A surface Hf atom (bonded to 5 O and F, and to O of the adsorbate; 3.3 Å below the adsorbate-free surface's top heavy atom) beside intact adsorbed hexafluoroacetylacetone (enol) on amorphous HfO2 with 6.7 F per nm² (coverage 0.84 per nm²) was studied in r2SCAN ΔSCF on r2SCAN+rVV10 geometries (remark: its lab check passed, but had no case like this; one small patch, and a learned potential made the glass; the surface is metastable, as it has a lower form; its calibration, in a metal, may not carry over; a bond of the surface opens; less sure for a transition metal in a compound), where its BE(Hf 4f7/2) relative to E_vac of the surface prior to adsorption (single-line experimental calibration) equals 22.40 eV.